r2SCAN run on BaNi₂Si (barium nickel silicide) [No. 194] finished: density of states within about 0.2 eV of the Fermi level = 0.702 states/eV per atom
PBEsol run on Nb2V3Mo2 [R-3m], (0001) surface, 6.2 Å film finished: density of states within about 0.2 eV of the Fermi level = 0.970 states/eV per atom, spin polarisation near the Fermi level = 12.63 %, largest spin moment on one atom = 1.115 μB
r²SCAN+rVV10 run on ScIrCoSn intermetallic [No. 216], (110) facet, 8.9 Å film finished: density of states within about 0.2 eV of the Fermi level = 0.353 states/eV per atom, spin polarisation near the Fermi level = 16.61 %, largest spin moment on one atom = 1.501 μB
r²SCAN+SOC run on HfTi3P2 [I4mm], (100) surface, 7.2 Å film finished: density of states within about 0.2 eV of the Fermi level = 0.986 states/eV per atom
HISS run on Ba2CuZn [P63/mmc], (10-10) surface, 11.6 Å film (remark: doubtful: the k-mesh, or the interpolation on it, may be too coarse) finished: density of states within about 0.2 eV of the Fermi level = 0.749 states/eV per atom
GAM run on Sc₄Zn intermetallic [No. 139], (101) facet, 9.6 Å film finished: density of states within about 0.2 eV of the Fermi level = 1.624 states/eV per atom
PBEsol run on Fe₄ZnGa intermetallic [No. 12], (010) facet, 6.0 Å film finished: density of states within about 0.2 eV of the Fermi level = 0.778 states/eV per atom, spin polarisation near the Fermi level = -28.17 %, largest spin moment on one atom = 2.522 μB
r²SCAN+D4+SOC run on MgLaZn₂In intermetallic [No. 119] finished: density of states within about 0.2 eV of the Fermi level = 0.509 states/eV per atom